Calculated properties

Calculations on Cu5S2Cl3 [C2] (wavelength: 555, thickness: 200) with PBEsol yield a polarization-dependent reflectance difference (555 nm) of 3 points. With r²SCAN, we obtain for Sr₄Ta₃VO₁₂ [Im3̄m] a polarization-dependent reflectance difference (555 nm) of 0 points.